First-principles data

Task: estimate the HSE06 (relaxed in HSE06) result for F interstitial in amorphous In-Zn-O (In:Zn = 1:3) (fluoride site in the -1 state, F bound to 2 Zn (2.03, 2.07 Å), E<sub>F</sub> at the CB edge, ref. ½F<sub>2</sub>) (remark: a learned potential made the glass; not checked against measurements; one site in one model).
Answer: ΔE<sub>f</sub> (charge -1) -2.73 eV

Q: What does HSE06 ΔSCF on r2SCAN geometries give for a nearest-neighbor V<sub>Ga</sub>–V<sub>As</sub> pair in zincblende gallium(III) arsenide (charge 0, atom: As with 3 Ga at 2.41 to 2.44 Å, 2.2 Å from the defect) (remark: such values missed their lab check; one k-point can split like atoms by about 0.3 eV)?
A: The ΔBE(As 3d) vs. defect-free bulk is -0.77 eV.

Q: What does PBEsol ΔSCF on r2SCAN+rVV10 geometries give for a surface Ir atom (bonded to 9 Ir, and to O of the adsorbate; 1.2 Å below the adsorbate-free surface's top heavy atom; one of 2 alike) beside intact adsorbed SO2 on Ir(111), with a quarter layer of O in fcc hollows (2×2) (coverage 0.98 per nm²) (remark: a bond of the surface opens)?
A: The iridium 4f7/2 electron binding energy below the Fermi level after calibration against a single experimental peak is 60.63 eV and the Ir 4f7/2 core-level shift with respect to the substrate line is -0.18 eV.

Q: What does DFT (r2SCAN) give for oxygen vacancy (V_O) close to the interface between amorphous HfO<sub>2</sub> and amorphous InGaZnO<sub>4</sub> (2.6 Å into the amorphous InGaZnO4 from interface 2, total charge +2, reaction: H in the O vacancy + H on a nearby anion → the vacancy + H2) (remark: one path at one site in one model; the end was held apart, and is no minimum; the H2 is bound to the site; not checked against measurements)?
A: The energy difference between final and initial states, E<sub>f</sub> − E<sub>i</sub> is 1.62 eV.

Task: estimate the r2SCAN ΔSCF on r2SCAN+rVV10 geometries result for a surface Mo atom (bonded to O and 10 Mo, and to C and In of the adsorbate; 1.1 Å below the adsorbate-free surface's top heavy atom) beside reacted InMe3 (split into CH3In (on Mo) and 2 × CH3 (on Mo)) on p(2×1)-O/Mo(110) (0.5 ML, threefold hollow) (coverage 0.89 × 10¹⁴ cm⁻²) (remark: its lab check passed, but had no case like this; other products may be lower).
Answer: molybdenum 3d5/2 electron binding energy below the Fermi level after calibration against a single experimental peak 228.08 eV, Mo 3d5/2 core-level shift with respect to the substrate line 0.19 eV, initial-state contribution to the substrate-referenced molybdenum 3d5/2 binding-energy shift 0.27 eV and final-state component of the Mo 3d5/2 CLS (referenced to the substrate line) -0.08 eV

Q: What does LAK on r2SCAN geometries give for an O atom (bonded to 1 In, 1 Ga and 1 Zn; 2.98 Å from the defect) at an O vacancy holding one H (charge -1; as H on metal; the missing O was bonded to 2 In and 2 Zn; nearest metals Zn at 1.5 Å, In at 2.1 Å, In at 2.2 Å, Zn at 2.4 Å and In at 3.4 Å) in amorphous InGaZnO_x (In/Ga/Zn molar ratio 2/1/1) (remark: such values missed their lab check; a learned potential made the glass; it may ionize in a larger cell; metals trap two of the electrons, and in HSE06 such forms are almost never as stable as charge +1)?
A: The nuclear quadrupole coupling constant C_Q of ¹⁷O is 4.95 MHz.

Task: estimate the hybrid DFT (HSE06) result for Ca<sub>2</sub>Pt<sub>2</sub>In (C2/c) (crystal structure from r²SCAN, cell edges b, c, a in order of increasing length).
Answer: ρλ product (constant mean free path, from the direction-averaged conductivity) 32.8 ×10⁻¹⁶ Ω m²

Q: What does transition-state theory on r2SCAN+rVV10 give for the reaction Mo(MeCp)(CO)2(NO) → Mo(MeCp)(CO)(NO)* + CO (Mo(MeCp)(CO)2(NO) = dicarbonyl(methylcyclopentadienyl)(nitrosyl)molybdenum) on AlN(0001), with NH2 on three in four of the top Al atoms and NH3 on the rest (1.00 nm² cell, gas at 10 Pa) (remark: this method missed its lab check on sticking probabilities; the polar slab has an unscreened field)?
A: The log10 of the net rate per site in s⁻¹ at 150 °C, ignoring competing reactions is -13.7, the log10 of the net rate per site in s⁻¹ at 250 °C, ignoring competing reactions is -11.3, the log10 of the net rate per site in s⁻¹ at 350 °C, ignoring competing reactions is -9.7 and the log10 of the net rate per site in s⁻¹ at 450 °C, ignoring competing reactions is -8.4.